DFT results

AgInLaSr, slab cut parallel to the (110) plane, ~8 Å thick by r²SCAN → electron work function 3.16 eV